Computed values

wurtzite GaN (space group P6$_3$mc), nearest-neighbor Ge$_{\mathrm{Ga}}$–Li$_{\mathrm{Ga}}$ pair, charge 0, spin 1/2, about Cs symmetry, nucleus: Ga with 4 N at 1.93 to 1.95 Å, 1.94 Å from the atom with the most spin / DFT-HSE06 / e²qQ/h for ⁶⁹Ga: 14.1 MHz / asymmetry parameter η: 0.15 / Voronoi spin population of the atom: -0.005 electrons / s-projected spin magnetization within the atom's PAW sphere: -0.005 electrons / PAW-sphere p spin population of the atom: -0.011 electrons / d-projected spin magnetization within the atom's PAW sphere: 0.009 electrons
monoclinic Ga$_2$O$_3$, nearest-neighbor Ge$_{\mathrm{Ga}}$–O$_{\mathrm{i}}$ pair, charge 0, spin 1/2, on the Ga site with 4 O at a mean 1.84 Å, about C1 symmetry, nucleus: Ga with 4 O at 1.83 to 1.86 Å, 2.64 Å from the atom with the most spin / r²SCAN on HSE06 geometries (remark: this charge is never the stable one) / e²qQ/h for ⁶⁹Ga: 25.1 MHz / Voronoi spin population of the atom: -0.004 electrons